At the r2SCAN+rVV10 level, the band of the antisymmetric C-H stretch of CH3 bonded to Si (6 modes per cell) at the reacting site after the step O-H* + SiMe3(NMe2) → O-SiMe3* + HNMe2 on α-quartz SiO2(0001) with 9.7 geminal silanols per nm² (1.4 nm² cell) (remark: such values missed their lab check in r2SCAN+rVV10; the product may have lower forms) shows a lowest harmonic frequency in the band of 3091 1/cm and a maximum harmonic wavenumber among the band's modes of 3115 1/cm.